Simulation summary

1. potassium mercury phosphide (K4HgP2) (R-3m, no. 166), -0.5% biaxial strain in the (11-20) plane: LDA (remark: doubtful) hole effective mass m_h* harmonically averaged over directions 2.138 m₀
2. intermetallic Ta7Au6 (R-3m, no. 166): PET-OMAD-S (machine-learned potential) lowest zone-centre optic mode frequency (negative when imaginary) -40.93 1/cm
3. L12 Pt3V: r2SCAN-L (remark: doubtful) ⟨v_F⟩ 2.505 10⁵ m/s
4. vanadium selenide (V2Se3) (R-3, no. 148): PBEsol (remark: doubtful: the run may have ended in a false, metastable or unconverged electronic or spin state) density of states within about 0.2 eV of the Fermi energy 0.598 states/eV per atom, spin polarization near E_F 14.54 %, largest atomic spin magnetic moment 1.603 Bohr magnetons
5. strontium nickel ruthenium germanide (SrNiRuGe2) (I-4m2, no. 119): r2SCAN-L density of states within about 0.2 eV of the Fermi energy 0.359 states/eV per atom
6. C10H6P4O4 (Fmmm, no. 69): HSE06+D3(BJ) calculated band gap 0.65 eV
7. aluminum germanide (Al8Ge) (I4/mmm, no. 139): PET-MAD-S 1.6 (machine-learned potential) average volume per atom 16.2 Å3/atom
8. vanadium telluride (VTe) (Cmcm, no. 63), -2% biaxial strain in the (001) plane: PBEsol (remark: doubtful) distance from vanadium to the closest atom in its first coordination shell 2.754 Å, maximum distance from V to its first-shell neighbors 2.846 Å
9. Bi2S2Sb (C2/m, no. 12), +3% biaxial strain in the (001) plane: r2SCAN average volume per atom 30.1 Å3/atom
10. Na3PTe4 (Pmn21, no. 31): PBEsol average electron effective mass 0.73 m₀
11. Ruddlesden-Popper Ba2O4Sn, +2% uniaxial strain along [110], other dimensions held: PBEsol photon energy at which the absorption coefficient reaches 10 μm⁻¹ 3.866 eV, reflectance at 589 nm 14.46 %, optical constant n at 589 nm 2.227, extinction coefficient at 589 nm 0.000, optical constant n at 193 nm 2.216, extinction coefficient at 193 nm 1.060
12. intermetallic Mg2Sc2Nb (I4/mmm, no. 139): LDA density of states within about 0.2 eV of the Fermi energy 0.995 states/eV per atom